Relaxed structures from a DFT study of the reaction Sr-O + H2 → Sr-H + H-O of one molecule with one Sr-O bond in amorphous SrTiO3

They can include metastable forms, forms that only their symmetry keeps from distorting, and reference structures, such as a clean host or a free molecule. Many lattices were held, and may come from another functional. Learned potentials proposed many of the starting structures, and made any amorphous part.

A cell of the film with the gas or its products, at a minimum along the reaction's path (2 H, 63 O, 21 Sr and 21 Ti atoms), relaxed in r2SCAN+rVV10:
107
Lattice="11.9933 0.1967 -0.0699 0.2008 11.3358 -0.0047 -0.0698 -0.004 11.3715" pbc="T T T"
O 2.874 3.852 -0.004
O 8.186 6.05 -0.024
O 0.035 1.788 0.148
O 4.969 10.621 0.052
O 6.115 3.941 0.189
O 10.269 8.903 0.385
Ti 9.267 10.324 0.554
H 10.796 7.076 0.825
O 1.079 10.551 0.824
H 11.154 6.459 1.081
Ti 6.316 10.059 1.14
O 8.378 3.332 1.308
O 6.079 8.307 1.314
Ti 11.951 0.828 1.393
O 10.25 0.172 1.595
O 6.339 1.446 1.663
O 2.177 7.529 1.842
Sr 3.204 9.885 1.844
O 3.262 1.072 1.861
Ti 6.484 3.461 2.034
Sr 10.72 3.928 2.007
O 8.138 10.154 2.038
O 0.702 5.15 2.091
Sr 8.24 7.187 2.165
Sr 4.716 6.638 2.332
Sr 2.299 3.306 2.404
O 4.726 3.224 2.626
Sr 11.769 9.196 2.578
Ti 4.799 1.245 2.733
O 5.423 10.69 2.817
O 6.733 5.181 2.931
O 0.187 1.772 2.958
Ti 1.63 6.339 3.111
Sr 8.45 0.953 3.211
O 9.434 5.465 3.444
O 9.808 8.315 3.523
O 3.06 5.38 3.643
O 1.379 10.612 3.7
O 7.064 2.883 3.81
O 4.266 8.578 3.769
Ti 8.16 4.412 4.16
O 9.538 2.931 4.264
O 0.765 7.369 4.335
O 7.1 8.146 4.41
Ti 5.749 9.482 4.384
Ti 0.935 0.897 4.471
O 2.243 2.151 4.576
Ti 8.735 9.269 4.604
O 7.472 10.679 4.625
O 4.788 1.33 4.707
Sr 5.018 4.292 4.948
O 10.246 10.61 4.983
Sr 10.722 6.7 5.302
O 11.619 4.355 5.389
Sr 2.473 8.973 5.365
Ti 10.607 2.983 5.702
O 11.749 1.518 5.785
O 7.757 4.942 5.836
Ti 3.457 1.464 5.921
O 5.191 9.839 6.035
O 2.09 0.145 6.2
O 9.236 8.573 6.221
O 4.557 6.221 6.366
Sr 6.644 0.587 6.535
O 3.469 3.269 6.633
Ti 10.45 10.136 6.709
Sr 6.972 7.333 6.854
O 11.876 8.989 7.136
Sr 1.266 4.202 7.233
O 6.328 3.088 7.267
O 9.61 3.248 7.276
O 4.374 1.134 7.493
O 8.95 10.876 7.533
O 11.644 6.283 7.581
O 2.598 8.083 7.553
Ti 0.893 0.535 7.741
Ti 7.948 4.008 7.773
Ti 3.848 6.638 7.918
O 11.416 11.452 7.981
Ti 4.68 3.024 8.072
Ti 0.849 7.327 8.17
Sr 4.27 10.077 8.417
O 0.889 2.167 8.476
O 7.971 5.608 8.461
O 5.111 7.763 8.544
O 2.144 5.924 8.668
O 6.588 10.972 8.749
O 4.553 4.799 8.816
O 8.247 8.446 8.938
O 1.981 10.988 9.041
Ti 8.175 10.224 9.119
Sr 10.373 2.141 9.449
O 7.957 3.104 9.501
Sr 9.944 6.717 9.608
O 4.483 2.449 9.792
O 0.306 7.607 9.867
Sr 11.905 10.113 10.016
O 9.503 11.252 10.247
Sr 6.405 7.431 10.431
Sr 6.423 1.335 10.593
Sr 2.39 1.452 10.665
Ti 4.404 4.396 10.709
O 10.07 4.321 10.78
O 7.486 10.029 11.026
Ti 8.301 4.27 11.055
Sr 1.725 6.084 11.197
O 4.283 6.119 11.252

A cell of the film with the gas or its products, at a minimum along the reaction's path (2 H, 63 O, 21 Sr and 21 Ti atoms), relaxed in r2SCAN+rVV10:
107
Lattice="11.9933 0.1967 -0.0699 0.2008 11.3358 -0.0047 -0.0698 -0.004 11.3715" pbc="T T T"
O 0.083 1.756 0.123
O 4.991 10.479 0.095
O 6.123 3.847 0.178
O 10.285 9.035 0.179
Ti 9.306 10.445 0.442
O 1.115 10.53 0.763
H 10.733 6.616 1.046
Ti 6.362 10.052 1.191
O 8.412 3.36 1.286
O 6.219 8.294 1.406
O 10.29 0.203 1.536
Ti 0.007 0.618 1.463
O 6.401 1.377 1.667
O 3.34 1.048 1.819
O 2.242 7.505 1.833
Sr 3.223 9.883 1.837
Sr 10.765 4.178 1.873
Ti 6.568 3.427 2.03
O 8.246 10.195 2.026
O 0.876 5.1 2.083
Sr 8.356 7.016 2.069
Sr 11.884 8.919 2.167
Sr 4.787 6.615 2.337
Sr 2.373 3.273 2.378
O 4.794 3.192 2.619
H 9.205 9.314 2.634
Ti 4.855 1.242 2.73
O 0.196 1.818 2.923
O 6.801 5.15 2.923
O 5.445 10.655 2.853
Ti 1.722 6.299 3.117
Sr 8.583 0.97 3.244
O 9.717 8.645 3.27
O 9.466 5.545 3.597
O 1.298 10.623 3.576
O 3.154 5.361 3.671
O 7.135 2.849 3.796
O 4.215 8.542 3.797
Ti 8.199 4.41 4.194
O 9.597 2.984 4.266
O 0.735 7.338 4.25
Ti 0.928 0.897 4.398
Ti 5.675 9.444 4.394
O 2.286 2.095 4.505
O 7.095 8.152 4.474
O 4.832 1.341 4.708
Ti 8.633 9.306 4.695
O 7.472 10.691 4.662
Sr 5.067 4.246 4.953
O 10.183 10.663 5.036
Sr 2.308 8.991 5.32
O 11.681 4.391 5.449
Sr 10.814 6.718 5.391
O 11.78 1.528 5.747
Ti 10.662 3.009 5.703
Ti 3.465 1.441 5.885
O 7.709 4.896 5.855
O 5.133 9.902 6.007
O 2.079 0.123 6.146
O 9.252 8.529 6.202
O 4.632 6.17 6.376
Sr 6.627 0.608 6.553
O 3.458 3.243 6.601
Ti 10.466 10.151 6.714
Sr 7.02 7.247 6.908
O 11.917 8.984 7.057
O 6.311 3.068 7.259
O 9.623 3.219 7.252
Sr 1.307 4.224 7.289
O 4.35 1.116 7.478
O 2.624 8.056 7.471
O 8.919 10.812 7.516
O 11.691 6.297 7.634
Ti 0.885 0.553 7.671
Ti 7.965 3.977 7.761
Ti 3.875 6.624 7.892
O 11.402 11.467 7.923
Ti 4.668 3.005 8.054
Ti 0.892 7.349 8.186
Sr 4.225 10.049 8.333
O 0.883 2.168 8.445
O 8.044 5.552 8.475
O 5.118 7.757 8.525
O 2.183 5.956 8.699
O 6.54 10.918 8.726
O 4.548 4.777 8.811
O 8.214 8.428 8.966
O 1.971 10.995 8.965
Ti 8.135 10.204 9.099
Sr 10.393 2.173 9.437
O 7.932 3.035 9.464
O 4.481 2.418 9.77
Sr 9.992 6.777 9.874
O 0.394 7.688 9.88
Sr 11.924 10.175 9.957
O 9.457 11.356 10.168
Sr 6.349 7.515 10.461
Sr 6.411 1.304 10.579
Sr 2.379 1.444 10.617
O 10.021 4.306 10.712
Ti 4.426 4.371 10.702
Ti 8.251 4.238 10.983
O 7.492 10.1 11.034
Sr 1.727 6.069 11.211
O 2.82 3.828 11.334
O 7.984 5.997 11.276
O 4.338 6.087 11.281

A cell of the film after the reaction (2 H, 63 O, 21 Sr and 21 Ti atoms), relaxed in r2SCAN+rVV10:
107
Lattice="11.9933 0.1967 -0.0699 0.2008 11.3358 -0.0047 -0.0698 -0.004 11.3715" pbc="T T T"
O 8.18 6.054 -0.041
O 5.014 10.637 0.048
O 11.953 1.969 0.102
O 6.153 3.919 0.146
O 10.216 8.715 0.436
Ti 9.292 10.202 0.559
O 1.189 10.621 0.74
Ti 6.326 10.043 1.15
O 8.415 3.36 1.261
Ti 11.991 0.793 1.419
O 6.023 8.308 1.355
O 0.797 5.173 1.64
O 10.533 11.363 1.588
O 6.384 1.495 1.671
Sr 10.858 3.929 1.678
O 3.321 1.112 1.816
Sr 3.229 9.902 1.84
O 2.105 7.563 1.896
Ti 6.507 3.504 1.974
O 8.15 10.142 2.038
Sr 8.242 7.259 2.132
Sr 2.321 3.34 2.301
Sr 4.61 6.66 2.419
Sr 11.818 9.154 2.519
O 4.763 3.291 2.597
Ti 4.834 1.283 2.722
O 5.45 10.733 2.806
O 0.187 1.845 2.917
O 6.811 5.194 2.892
Ti 1.413 6.259 3.067
Sr 8.509 0.976 3.162
O 9.518 5.502 3.272
H 10.555 5.548 3.468
O 9.835 8.341 3.541
O 2.871 5.362 3.621
H 11.773 5.571 3.632
O 1.345 10.709 3.58
O 7.1 2.902 3.817
O 4.291 8.641 3.787
Ti 8.199 4.359 4.116
O 9.61 2.989 4.188
O 0.811 7.511 4.32
Ti 0.945 0.973 4.417
O 7.126 8.188 4.416
Ti 5.783 9.534 4.39
O 2.295 2.169 4.491
Ti 8.755 9.304 4.596
O 7.504 10.733 4.601
O 4.823 1.389 4.687
Sr 5.026 4.258 4.939
O 10.247 10.679 5.002
Sr 2.435 9.016 5.303
Sr 10.88 6.883 5.453
O 11.811 1.596 5.78
Ti 10.524 2.941 5.753
O 11.365 4.425 5.799
O 7.817 4.901 5.766
Ti 3.468 1.477 5.885
O 5.249 9.912 6.037
O 2.098 0.176 6.144
O 9.246 8.626 6.226
O 4.631 6.217 6.312
Sr 6.695 0.614 6.544
O 3.419 3.267 6.626
Ti 10.462 10.168 6.708
Sr 7.037 7.306 6.844
O 11.905 8.998 7.069
O 9.396 2.938 7.244
O 6.271 3.134 7.191
Sr 1.239 4.226 7.327
O 4.391 1.143 7.453
O 2.663 8.123 7.488
O 8.974 10.886 7.572
Ti 0.906 0.57 7.702
O 11.685 6.354 7.707
Ti 7.902 3.94 7.777
Ti 3.891 6.664 7.848
Ti 4.651 3.027 8.048
O 11.438 11.467 7.954
Ti 0.916 7.403 8.187
O 8.046 5.556 8.427
Sr 4.29 10.079 8.355
O 0.876 2.166 8.514
O 5.153 7.76 8.514
O 2.206 5.992 8.639
O 4.563 4.811 8.791
O 6.605 10.958 8.762
O 8.256 8.416 8.908
O 2.006 11.002 8.979
Ti 8.184 10.186 9.124
Sr 10.31 2.075 9.431
O 7.879 3.059 9.486
Sr 9.987 6.746 9.668
O 4.484 2.44 9.76
O 0.404 7.724 9.877
Sr 11.946 10.186 10.011
O 9.537 11.158 10.277
Sr 6.396 7.46 10.447
Sr 6.378 1.301 10.6
Sr 2.363 1.454 10.639
O 10.033 4.313 10.652
Ti 4.428 4.408 10.674
Ti 8.265 4.28 11.002
O 7.507 9.917 11.033
Sr 1.844 6.206 11.173
O 2.835 3.856 11.282
O 4.363 6.109 11.294

A cell of the film with the gas or its products, at a minimum along the reaction's path (2 H, 63 O, 21 Sr and 21 Ti atoms), relaxed in r2SCAN+rVV10:
107
Lattice="11.9933 0.1967 -0.0699 0.2008 11.3358 -0.0047 -0.0698 -0.004 11.3715" pbc="T T T"
O 8.301 6 -0.048
O 0.038 1.682 0.063
O 6.071 3.969 0.167
O 10.201 8.705 0.442
Ti 9.352 10.244 0.58
O 1.103 10.487 0.783
O 6.197 8.225 1.043
Ti 6.316 10.004 1.006
Ti 11.974 0.76 1.334
O 8.396 3.281 1.279
O 6.351 1.473 1.621
O 10.492 11.397 1.623
O 3.288 1.047 1.807
Sr 3.224 9.865 1.796
O 2.149 7.536 1.877
Ti 6.482 3.463 2.005
Sr 10.758 3.909 2.048
O 8.172 9.995 2.011
O 0.686 5.162 2.106
Sr 8.345 7.256 2.079
Sr 4.771 6.65 2.226
Sr 2.323 3.289 2.375
Sr 11.869 9.102 2.536
O 4.739 3.2 2.62
Ti 4.824 1.216 2.683
O 5.493 10.665 2.677
O 0.263 1.719 2.881
O 6.75 5.182 2.889
Sr 8.421 0.931 3.126
Ti 1.655 6.317 3.135
O 9.446 5.457 3.412
O 3.126 5.374 3.576
O 9.913 8.289 3.567
O 4.399 8.566 3.627
O 1.47 10.562 3.669
O 7.07 2.885 3.783
Ti 8.162 4.415 4.118
O 9.544 2.896 4.206
O 7.148 8.137 4.331
Ti 5.864 9.488 4.31
Ti 1.023 0.864 4.405
O 0.832 7.301 4.418
O 2.305 2.156 4.534
Ti 8.814 9.277 4.587
O 7.483 10.678 4.571
O 4.831 1.213 4.651
Sr 5.022 4.372 4.902
O 10.185 10.608 5.062
O 11.635 4.309 5.283
Sr 10.696 6.643 5.309
Sr 2.781 8.828 5.333
Ti 10.634 2.934 5.627
H 0.48 9.836 5.603
O 11.819 1.494 5.694
O 7.758 4.955 5.797
Ti 3.521 1.454 5.867
O 5.271 9.696 5.997
O 2.181 0.142 6.136
O 9.157 8.548 6.222
H 0.521 9.428 6.237
O 4.386 6.294 6.312
Sr 6.693 0.6 6.498
O 3.542 3.284 6.574
Sr 6.896 7.429 6.806
Ti 10.372 10.117 6.828
Sr 1.3 4.168 7.125
O 9.636 3.243 7.196
O 6.39 3.095 7.273
O 4.433 1.146 7.44
O 11.641 6.141 7.571
O 2.399 8.025 7.551
O 8.929 10.908 7.572
Ti 0.956 0.523 7.655
Ti 7.996 4.049 7.718
O 11.442 8.824 7.693
Ti 3.739 6.638 7.914
O 11.473 11.445 7.878
Ti 4.718 3.042 8.026
Ti 0.774 7.188 8.269
O 0.937 2.147 8.395
O 7.961 5.656 8.406
O 4.997 7.77 8.532
Sr 4.369 10.123 8.527
O 2.132 5.82 8.7
O 6.615 11.082 8.744
O 4.613 4.82 8.795
O 8.048 8.489 9.042
O 2.03 10.969 8.96
Ti 8.151 10.258 9.186
Sr 10.436 2.092 9.372
O 8.06 3.143 9.473
Sr 9.899 6.873 9.614
O 4.462 2.449 9.738
Sr 11.985 10.021 9.914
O 0.313 7.443 9.998
O 9.715 11.059 10.207
Sr 6.327 6.997 10.289
Sr 2.397 1.399 10.625
Sr 6.464 1.45 10.57
Ti 4.346 4.332 10.683
O 10.211 4.268 10.821
Ti 8.458 4.23 11.047
O 7.543 10.452 11.064
O 4.176 6.05 11.239
Sr 1.666 5.972 11.262
O 4.861 10.521 11.31
O 2.769 3.749 11.352

A cell of the film after the reaction (2 H, 63 O, 21 Sr and 21 Ti atoms), relaxed in r2SCAN+rVV10:
107
Lattice="11.9933 0.1967 -0.0699 0.2008 11.3358 -0.0047 -0.0698 -0.004 11.3715" pbc="T T T"
O 2.882 3.689 -0.015
O 4.328 5.989 -0.014
O 8.291 6.003 -0.024
O 0.13 1.544 0.09
O 6.157 3.899 0.167
O 10.183 8.7 0.323
Ti 9.313 10.235 0.503
O 1.12 10.362 0.907
Ti 6.346 10.042 1.008
O 6.079 8.28 1.093
O 8.417 3.264 1.338
Ti 0.013 0.482 1.481
O 6.354 1.423 1.624
O 10.495 11.377 1.555
Sr 3.334 9.763 1.689
O 2.221 7.477 1.877
O 3.191 0.937 2.001
Ti 6.484 3.4 2.014
O 8.153 10.046 1.956
Sr 10.767 3.916 2.075
O 0.707 5.163 2.103
Sr 8.259 7.243 2.123
Sr 11.814 8.86 2.281
Sr 2.327 3.258 2.371
Sr 4.782 6.682 2.378
O 4.726 3.146 2.578
Ti 4.808 1.163 2.716
O 5.509 10.647 2.715
O 0.275 1.74 2.911
O 6.725 5.15 2.906
Sr 8.453 0.921 3.104
Ti 1.684 6.289 3.154
O 9.431 5.46 3.402
O 9.879 8.278 3.502
O 3.131 5.332 3.627
O 7.058 2.851 3.798
O 4.266 8.661 3.754
O 0.786 10.547 3.822
Ti 8.152 4.41 4.106
O 9.526 2.902 4.223
O 7.09 8.128 4.306
H 11.906 10.61 4.263
O 0.801 7.318 4.362
Ti 5.841 9.483 4.365
Ti 0.932 1.042 4.539
Ti 8.885 9.3 4.611
O 7.534 10.671 4.568
O 4.782 1.287 4.657
O 2.185 2.331 4.671
Sr 5.048 4.29 4.908
O 10.347 10.544 4.965
O 11.611 4.367 5.271
Sr 10.696 6.673 5.299
Sr 2.46 8.972 5.349
Ti 10.563 3.052 5.67
O 11.76 1.622 5.777
O 7.823 4.92 5.803
Ti 3.501 1.507 5.909
O 2.182 0.168 5.98
O 5.383 9.732 6.083
O 9.216 8.51 6.179
O 4.585 6.186 6.365
H 0.428 10.274 6.396
Sr 6.731 0.616 6.463
O 3.565 3.321 6.642
Sr 6.924 7.428 6.8
Ti 10.637 10.15 6.824
Sr 1.284 4.09 7.141
O 6.41 3.089 7.289
O 9.678 3.326 7.286
O 4.414 1.136 7.437
O 2.411 7.881 7.435
O 9.027 10.886 7.478
Ti 0.928 0.339 7.636
O 11.664 6.119 7.588
O 11.468 8.794 7.742
Ti 7.998 4.064 7.769
Ti 3.788 6.577 7.885
Ti 4.753 3.056 8.068
O 11.422 11.49 8.092
Ti 0.827 7.128 8.286
O 1.048 2.013 8.351
O 7.94 5.674 8.428
Sr 4.473 10.12 8.493
O 4.963 7.749 8.57
O 2.172 5.759 8.712
O 6.692 11.128 8.693
O 4.661 4.803 8.873
O 2.058 10.802 8.902
O 8.074 8.487 8.951
Ti 8.227 10.265 9.057
Sr 10.486 2.115 9.436
O 8.082 3.162 9.509
Sr 9.906 6.885 9.595
O 4.525 2.408 9.757
O 0.38 7.416 10.026
Sr 11.975 9.991 9.979
O 9.654 11.127 10.203
Sr 6.34 7.06 10.32
Sr 2.426 1.354 10.533
Sr 6.529 1.399 10.565
Ti 4.413 4.292 10.741
O 10.215 4.251 10.899
O 7.521 10.277 10.976
Ti 8.449 4.226 11.102
Sr 1.744 5.922 11.262
O 4.883 10.643 11.324

A cell of the film with the gas or its products, at a minimum along the reaction's path (2 H, 63 O, 21 Sr and 21 Ti atoms), relaxed in r2SCAN+rVV10:
107
Lattice="11.2745 0.0599 0.3633 0.0563 11.0389 -0.1256 0.3775 -0.1313 12.0262" pbc="T T T"
Ti 0.365 0.611 0.108
Sr 3.301 2.137 0.3
O 2.094 10.997 0.457
O 0.606 2.508 0.624
O 2.434 8.287 0.601
Sr 8.654 10.213 0.62
O 4.972 9.815 0.709
O 7.076 1.116 0.833
O 5.521 3.702 0.833
O 5.733 6.48 1.144
Sr 3.233 5.986 1.343
O 0.639 5.272 1.45
Ti 6.049 8.378 1.371
O 8.045 4.902 1.536
Ti 3.231 9.606 1.45
Sr 9.06 2.446 1.734
Ti 9.781 5.583 1.702
Sr 0.227 8.772 1.78
O 10.538 0.241 2.015
Ti 0.899 3.548 2.3
O 2.689 3.552 2.293
Ti 6.304 5.057 2.274
O 7.194 9.174 2.506
O 4.205 1.422 2.608
O 4.196 8.358 2.711
O 9.929 7.034 2.752
O 2.137 9.877 2.927
O 10.085 4.295 3.09
Sr 6.36 0.44 3.181
O 6.397 3.202 3.226
O 4.607 5.076 3.186
O 0.389 1.984 3.295
Ti 4.518 3.077 3.286
O 6.962 6.097 3.69
O 1.132 7.36 3.718
Ti 10.358 0.369 3.963
O 8.721 1.087 3.972
Ti 11.138 6.032 4.096
Ti 2.768 8.319 4.08
O 10.298 9.651 4.142
O 0.85 4.448 4.208
Sr 8.302 8.162 4.562
Sr 2.644 0.669 4.699
Ti 5.346 6.458 4.753
O 3.508 6.871 4.904
O 4.169 2.713 5.034
Sr 7.937 4.137 4.966
O 5.281 0.239 5.309
O 10.057 6.436 5.42
Ti 11.37 2.708 5.469
O 2.594 9.391 5.488
O 11.07 0.789 5.719
O 6.085 7.82 5.7
Sr 2.87 4.707 5.875
O 5.35 5.205 5.942
O 1.479 2.758 6.186
O 9.863 3.252 6.206
Ti 5.242 1.652 6.397
O 6.913 2.493 6.368
Sr 11.447 8.783 6.464
Sr 8.745 0.886 6.934
O 9.012 9.282 6.927
Sr 4.777 9.574 6.968
O 1.072 6.464 7.156
O 3.578 0.933 7.336
O 7.674 4.917 7.367
Sr 10.072 5.242 7.569
Sr 5.84 6.54 7.93
O 6.047 0.586 7.969
O 5.05 2.989 8.045
Ti 6.914 3.494 8.089
Sr 1.426 1.744 8.302
O 3.59 7.894 8.317
O 3.312 5.061 8.446
Ti 2.331 6.653 8.45
Ti 8.432 8.695 8.534
O 6.659 8.719 8.647
O 0.381 9.281 8.594
O 8.272 2.534 8.831
O 10.332 0.894 8.886
Ti 4.557 1.108 8.991
O 8.941 7.011 8.989
H 11.372 5.763 9.439
O 6.101 4.632 9.623
O 4.27 10.578 9.615
Ti 4.276 4.026 9.653
O 3.263 2.406 9.804
O 10.998 3.354 9.791
H 10.846 5.346 9.778
Ti 10.845 10.592 9.937
O 9.038 9.756 10.005
Ti 9.65 2.284 10.121
O 1.627 6.815 10.095
O 1.158 0.38 10.303
Sr 2.48 9.213 10.322
Sr 10.635 7.64 10.606
Sr 6.432 10.203 10.582
O 5.715 1.67 10.664
Sr 1.193 4.466 11.039
O 3.641 4.538 11.263
Sr 7.712 5.701 11.254
O 8.433 3.18 11.365
O 10.093 1.051 11.536
O 11.297 9.641 11.796
Ti 6.85 2.395 11.879
O 7.514 8.237 11.946
O 10.296 5.74 11.953

A cell of the film with the gas or its products, at a minimum along the reaction's path (2 H, 63 O, 21 Sr and 21 Ti atoms), relaxed in r2SCAN+rVV10:
107
Lattice="11.2745 0.0599 0.3633 0.0563 11.0389 -0.1256 0.3775 -0.1313 12.0262" pbc="T T T"
Ti 0.338 0.639 0.132
Sr 3.253 2.147 0.282
O 2.063 10.998 0.472
O 0.598 2.519 0.639
O 2.399 8.277 0.586
Sr 8.632 10.233 0.612
O 4.942 9.812 0.699
O 7.035 1.126 0.83
O 5.452 3.698 0.896
O 5.747 6.486 1.138
Sr 3.247 5.977 1.328
O 0.627 5.267 1.437
Ti 6.037 8.387 1.36
Ti 3.207 9.59 1.441
O 8.059 4.925 1.536
Ti 9.798 5.61 1.719
Sr 9.011 2.476 1.778
Sr 0.206 8.783 1.794
O 10.51 0.249 2.029
Ti 0.894 3.57 2.317
O 2.684 3.562 2.307
Ti 6.33 5.085 2.293
O 7.182 9.182 2.5
O 4.223 1.436 2.586
O 4.173 8.341 2.699
O 9.931 7.043 2.796
O 2.129 9.873 2.926
O 10.078 4.329 3.128
Sr 6.365 0.439 3.19
Ti 4.56 3.092 3.246
O 6.448 3.235 3.228
O 4.622 5.098 3.202
O 0.358 2 3.301
O 6.982 6.135 3.691
O 1.113 7.369 3.76
Ti 10.346 0.385 3.982
O 8.707 1.095 3.999
Ti 2.755 8.32 4.089
O 0.858 4.456 4.22
Ti 11.111 6.036 4.153
O 10.294 9.665 4.162
Sr 8.303 8.189 4.578
Sr 2.671 0.69 4.666
Ti 5.365 6.484 4.755
O 3.529 6.894 4.936
O 4.227 2.72 5.003
Sr 7.965 4.197 5.036
O 5.305 0.243 5.316
Ti 11.382 2.723 5.482
O 10.034 6.416 5.479
O 2.591 9.414 5.48
O 11.051 0.804 5.74
O 6.097 7.842 5.714
Sr 2.92 4.694 5.828
O 5.416 5.213 5.925
O 1.552 2.699 6.122
O 9.917 3.296 6.289
Ti 5.261 1.663 6.394
O 6.934 2.503 6.387
Sr 11.446 8.805 6.468
O 8.999 9.3 6.949
Sr 8.752 0.894 6.962
Sr 4.771 9.59 6.968
O 1.098 6.494 7.109
O 3.583 0.943 7.313
O 7.715 4.91 7.447
Sr 10.138 5.253 7.739
Sr 5.839 6.532 7.936
O 6.026 0.598 7.99
O 5.048 3.015 8.032
Ti 6.911 3.487 8.119
Sr 1.422 1.639 8.233
H 1.815 4.176 8.332
O 3.498 8.019 8.345
H 1.079 4.067 8.441
O 3.553 5.238 8.392
Ti 2.343 6.682 8.408
Ti 8.416 8.716 8.552
O 0.361 9.35 8.594
O 6.642 8.722 8.664
O 10.334 0.97 8.922
O 8.185 2.446 8.893
Ti 4.53 1.148 8.988
O 8.955 7.037 9.023
Ti 4.297 4.07 9.648
O 4.217 10.642 9.646
O 3.217 2.469 9.735
O 6.122 4.618 9.665
O 10.757 3.599 9.777
O 1.557 6.719 10.02
O 9.01 9.809 9.999
Ti 10.813 10.64 9.96
Ti 9.581 2.345 10.149
O 1.137 0.425 10.326
Sr 2.444 9.236 10.322
Sr 10.668 7.644 10.575
Sr 6.398 10.242 10.578
O 5.652 1.721 10.68
Sr 1.132 4.463 11.022
O 3.606 4.563 11.236
Sr 7.75 5.733 11.253
O 8.369 3.206 11.404
O 10.079 1.11 11.563
O 11.263 9.657 11.787
Ti 6.789 2.419 11.91
O 7.492 8.266 11.934
O 10.299 5.801 11.971

A cell of the film after the reaction (2 H, 63 O, 21 Sr and 21 Ti atoms), relaxed in r2SCAN+rVV10:
107
Lattice="11.2745 0.0599 0.3633 0.0563 11.0389 -0.1256 0.3775 -0.1313 12.0262" pbc="T T T"
Ti 0.313 0.605 0.076
Sr 3.254 2.131 0.288
O 2.056 10.972 0.397
O 2.439 8.237 0.499
O 0.563 2.482 0.595
Sr 8.625 10.182 0.589
O 4.948 9.828 0.687
O 7.048 1.093 0.824
O 5.473 3.679 0.846
O 5.726 6.452 1.156
O 0.596 5.239 1.402
Sr 3.232 5.915 1.368
Ti 6.01 8.358 1.356
Ti 3.211 9.58 1.379
O 8.029 4.865 1.53
Sr 9.014 2.43 1.742
Ti 9.767 5.568 1.7
Sr 0.203 8.749 1.741
O 10.505 0.217 1.986
Ti 0.864 3.539 2.275
O 2.656 3.532 2.287
Ti 6.311 5.028 2.285
O 7.163 9.14 2.49
O 4.188 1.405 2.586
O 4.162 8.341 2.631
O 9.909 7.016 2.757
O 2.123 9.857 2.861
O 10.056 4.289 3.102
Sr 6.332 0.405 3.17
O 6.408 3.182 3.225
O 4.607 5.041 3.199
O 0.335 1.973 3.262
Ti 4.522 3.056 3.267
O 6.965 6.073 3.703
O 1.114 7.345 3.679
Ti 10.337 0.349 3.944
O 8.692 1.048 3.97
Ti 2.741 8.307 4.03
Ti 11.104 6.016 4.113
O 10.293 9.626 4.116
O 0.833 4.43 4.176
Sr 8.292 8.15 4.564
Sr 2.627 0.662 4.657
Ti 5.355 6.442 4.76
O 3.531 6.874 4.819
O 4.164 2.692 5.011
Sr 7.958 4.157 5.015
O 5.246 0.209 5.3
Ti 11.35 2.7 5.447
O 10.041 6.397 5.45
O 2.576 9.384 5.436
O 11.047 0.772 5.694
O 6.07 7.812 5.708
Sr 2.852 4.719 5.816
O 5.33 5.203 5.97
O 1.489 2.729 6.124
O 9.878 3.249 6.249
Ti 5.217 1.632 6.377
O 6.879 2.496 6.357
Sr 11.439 8.798 6.421
Sr 8.709 0.867 6.91
O 1.242 6.525 6.887
O 8.996 9.255 6.918
Sr 4.701 9.536 6.973
O 3.534 0.912 7.326
O 7.678 4.891 7.43
Sr 10.158 5.208 7.733
O 6.013 0.582 7.935
Sr 5.789 6.528 7.949
O 4.992 2.983 8.024
Ti 6.865 3.473 8.091
Sr 1.374 1.789 8.268
O 3.119 4.998 8.45
Ti 2.134 6.568 8.43
O 3.437 7.801 8.362
Ti 8.402 8.662 8.519
O 6.626 8.7 8.629
O 0.37 9.212 8.593
O 8.172 2.438 8.836
O 10.302 0.864 8.855
Ti 4.528 1.104 8.96
H 0.437 5.803 8.999
O 8.907 6.987 9.001
Ti 4.188 4.012 9.639
O 6.01 4.623 9.618
O 4.288 10.548 9.556
O 10.859 3.391 9.692
O 3.222 2.374 9.796
Ti 10.809 10.56 9.904
O 9.011 9.733 9.98
Ti 9.577 2.259 10.086
Sr 2.445 9.333 10.213
O 1.104 0.395 10.252
O 1.764 6.866 10.443
Sr 10.641 7.565 10.575
Sr 6.421 10.198 10.562
O 5.673 1.65 10.662
Sr 1.064 4.435 10.939
O 3.561 4.52 11.247
Sr 7.684 5.68 11.241
H 2.356 7.126 11.184
O 8.377 3.158 11.347
O 10.053 1.032 11.506
O 11.265 9.627 11.753
Ti 6.803 2.373 11.882
O 10.237 5.721 11.947
O 7.459 8.222 11.922
